Q: What does PBEsol ΔSCF on r2SCAN+rVV10 geometries give for an S atom (bonded to H and C, and to 2 Cu of the surface) of intact adsorbed EtSH on clean (100) surface of copper (coverage 0.99 per nm²) (remark: not checked against measurements)?
A: The core-level S 2p3/2 binding-energy shift (relative to S bonded to H and C in gaseous EtSH, after adding the adsorbate-free surface's work function) is -0.57 eV.

Task: estimate the PBEsol ΔSCF on r2SCAN+rVV10 geometries result for an S atom (in C2H5S; bonded to C, and to Al of the surface; accepting 2 H bonds from O) of reacted EtSH (split into C2H5S (on Al) and H (on O)) on hydroxylated α-Al2O3(1-102), with 4.1 terminal OH and 4.1 bridging OH per nm² (coverage 0.82 per nm²) (remark: not checked against measurements; other products may be lower).
Answer: core-level S 2p3/2 binding-energy shift (relative to S bonded to H and C in gaseous EtSH) -2.34 eV

Q: What does PBEsol ΔSCF on r2SCAN+rVV10 geometries give for an S atom (in F2S; bonded to 2 F, and to 3 Co of the surface) of reacted SF4 (split into F2S (on Co) and 2 × F (on Co)) on clean (0001) surface of cobalt (coverage 1.19 per nm²) (remark: not checked against measurements; other products may be lower)?
A: The core-level S 2p3/2 binding-energy shift (relative to S bonded to 4 F in gaseous SF4, after adding the adsorbate-free surface's work function) is -7.31 eV.

Q: What does RPBE ΔSCF on r2SCAN+rVV10 geometries give for an S atom (bonded to 2 C, and to Ta of the surface) of intact adsorbed thiophene on clean c-TaN(100) with a distorted structure (coverage 0.65 per nm²) (remark: not checked against measurements; the thin slab distorts; the surface is metastable, as it has a lower form; the slab is probably too thin, so it may be 0.4 eV off)?
A: The core-level S 2p3/2 binding-energy shift (relative to S bonded to 2 C in gaseous thiophene, after adding the adsorbate-free surface's work function) is -3.20 eV.

Q: What does RPBE ΔSCF on r2SCAN+rVV10 geometries give for an S atom (in OS; bonded to O, and to Ti of the surface) of reacted SOCl2 (split into OS (on Ti) and 2 × Cl (on Ti)) on bare TiN(100) surface (coverage 0.86 per nm²) (remark: not checked against measurements; other products may be lower)?
A: The core-level S 2p3/2 binding-energy shift (relative to S bonded to O and 2 Cl in gaseous SOCl2, after adding the adsorbate-free surface's work function) is -9.54 eV.

Q: What does HSE06 ΔSCF on r2SCAN+rVV10 geometries give for an S atom (bonded to H and C, and to Ge of the surface) of intact adsorbed MeSH on bare Ge(100), with buckled dimers (p(2×2)) (coverage 0.78 per nm²) (remark: not checked against measurements; less sure, as electrons probably drifted into a level that the hole pulls down)?
A: The core-level S 2p3/2 binding-energy shift (relative to S bonded to H and C in gaseous MeSH) is -0.39 eV.